{"formula": "interstitial H in amorphous InGaZnO4", "case": "mean over 4 sites with 2 In + 1 Zn around the hydroxyl's O, Fermi level at the conduction band minimum, against ½H2", "xc": "HSE06", "remark": "a learned potential made the glass; not checked against measurements", "E_f (q = +1) [eV]": -0.61}